Computed values

crystal & symmetry & case & theory & lowest ω$_{opt}$(Γ) (< 0 if imaginary) [1/cm] \\
\hline
HfTaPt$_{10}$ & C2/m & -3% biaxial strain parallel to (001) & r2SCAN meta-GGA & 64.45 \\